Cu2 Mo1 O3 (#11)
functional: r2SCAN
net spin moment: 0.00 μB/atom

BaBeB4O8 (P21)
functional: r2SCAN
net spin moment: 0.00 μB/atom

Ag2 Cd1 Ge1 Te4 (#111)
functional: r²SCAN+rVV10
net spin moment: 0.00 μB/atom

Cr1 Mg1 O6 Pr2 (#2)
functional: HSE06
remark: 4f moments left out
net spin moment: 0.00 μB/atom

rutile ruthenium oxide
functional: r²SCAN+rVV10
net spin moment: 0.00 μB/atom

Sc4 Si3 (#62)
functional: r2SCAN
net spin moment: 0.20 μB/atom

Ho2 O12 S3 (#5)
functional: r²SCAN+rVV10
remark: 4f moments left out
net spin moment: 0.00 μB/atom

Lu2RuO6 (P2/c)
functional: r2SCAN
net spin moment: 0.00 μB/atom